TlF, ultrathin sheet | r²SCAN | theoretical band-gap energy: 4.1 eV